{"formula": "rhombohedral SiSn", "sg": "R3m", "case": "Ga incorporated on the Si sublattice (Ga_Si) (next to 3 Si and 1 Sn), 6.25% Ga-doped", "xc": "TPSS", "DOS within ~0.4 eV of EF [states/eV per atom]": 0.092}
{"formula": "monoclinic Be2AlGa3O8", "sg": "Pm", "xc": "PBEsol", "electron band mass [m0]": 0.37}